DFT results

crystal  system  functional  remark  effective Hubbard U in charge state 0 [eV]
HfSiO4 glass  Ta substituting for Hf, average over sites  DFT-HSE06  this method failed its lab check; a learned potential made the glass  0.54